formula & space group & method & result \\
\hline
La$_{2}$GaSi & Amm2 & r2SCAN meta-GGA & interband part of Im ε(ω) at a photon energy of 0.5 eV 14; interband part of Im ε(ω) at a photon energy of 0.75 eV 13; interband part of Im ε(ω) at a photon energy of 1 eV 19; interband part of Im ε(ω) at a photon energy of 1.25 eV 23; interband part of Im ε(ω) at a photon energy of 1.5 eV 19; interband part of Im ε(ω) at a photon energy of 2 eV 17 \\
SrY$_{4}$S$_{6}$ & Cmcm & r2SCAN meta-GGA & interband part of Im ε(ω) at a photon energy of 0.5 eV 5.5; interband part of Im ε(ω) at a photon energy of 0.75 eV 3.7; interband part of Im ε(ω) at a photon energy of 1 eV 5.0; interband part of Im ε(ω) at a photon energy of 1.25 eV 5.2; interband part of Im ε(ω) at a photon energy of 1.5 eV 2.7; interband part of Im ε(ω) at a photon energy of 2 eV 3.7 \\
Ba2AgAu2 & P4/mbm & r2SCAN meta-GGA & interband part of Im ε(ω) at a photon energy of 0.5 eV 42; interband part of Im ε(ω) at a photon energy of 0.75 eV 27; interband part of Im ε(ω) at a photon energy of 1 eV 24; interband part of Im ε(ω) at a photon energy of 1.25 eV 18; interband part of Im ε(ω) at a photon energy of 1.5 eV 20; interband part of Im ε(ω) at a photon energy of 2 eV 13 \\
Ca$_{2}$Sb & P4/nmm & r2SCAN+rVV10 & interband part of Im ε(ω) at a photon energy of 3 eV 14; interband part of Im ε(ω) at a photon energy of 5 eV 5.3 \\
Y3Cu4Ge4 & Immm & r2SCAN meta-GGA & interband part of Im ε(ω) at a photon energy of 3 eV 17; interband part of Im ε(ω) at a photon energy of 5 eV 9.4 \\
Ba$_{2}$Sc$_{2}$Bi$_{2}$S & I4/mmm & r2SCAN+rVV10 & interband part of Im ε(ω) at a photon energy of 0.5 eV 26; interband part of Im ε(ω) at a photon energy of 0.75 eV 12; interband part of Im ε(ω) at a photon energy of 1 eV 7.4; interband part of Im ε(ω) at a photon energy of 1.25 eV 5.2; interband part of Im ε(ω) at a photon energy of 1.5 eV 6.3; interband part of Im ε(ω) at a photon energy of 2 eV 9.7 \\
Ce$_{2}$Ni$_{7}$P$_{4}$ & Pmn2$_{1}$ & r2SCAN meta-GGA & interband part of Im ε(ω) at a photon energy of 0.5 eV 68; interband part of Im ε(ω) at a photon energy of 0.75 eV 41; interband part of Im ε(ω) at a photon energy of 1 eV 32; interband part of Im ε(ω) at a photon energy of 1.25 eV 28; interband part of Im ε(ω) at a photon energy of 1.5 eV 25; interband part of Im ε(ω) at a photon energy of 2 eV 18 \\
MgPtAl$_{2}$ & Cmcm & r2SCAN meta-GGA & interband part of Im ε(ω) at a photon energy of 3 eV 13; interband part of Im ε(ω) at a photon energy of 5 eV 5.8 \\
ZrFe & Pm$\bar{3}$m & r2SCAN meta-GGA & interband part of Im ε(ω) at a photon energy of 3 eV 20; interband part of Im ε(ω) at a photon energy of 5 eV 14 \\
Ti$_{4}$MoRu$_{3}$ & P4/mmm & r2SCAN meta-GGA & interband part of Im ε(ω) at a photon energy of 0.5 eV 50; interband part of Im ε(ω) at a photon energy of 0.75 eV 33; interband part of Im ε(ω) at a photon energy of 1 eV 15; interband part of Im ε(ω) at a photon energy of 1.25 eV 24; interband part of Im ε(ω) at a photon energy of 1.5 eV 29; interband part of Im ε(ω) at a photon energy of 2 eV 37 \\
C$_{26}$H$_{22}$N$_{6}$S$_{8}$ & P$\bar{1}$ & r2SCAN+rVV10 & interband part of Im ε(ω) at a photon energy of 3 eV 1.3; interband part of Im ε(ω) at a photon energy of 5 eV 1.2 \\
Cu$_{4}$Zn & I4/m & r2SCAN meta-GGA & interband part of Im ε(ω) at a photon energy of 0.5 eV 3.9; interband part of Im ε(ω) at a photon energy of 0.75 eV 1.1; interband part of Im ε(ω) at a photon energy of 1 eV 0.53; interband part of Im ε(ω) at a photon energy of 1.25 eV 0.32; interband part of Im ε(ω) at a photon energy of 1.5 eV 0.23; interband part of Im ε(ω) at a photon energy of 2 eV 1.6 \\